Calculated properties

1. B4 magnesium selenide, Al substituting for Mg: r²SCAN+rVV10 with HSE06 band edges (remark: further charges may be stable) unpaired electrons (charge +1) 0.00, unpaired electrons (charge 0) 1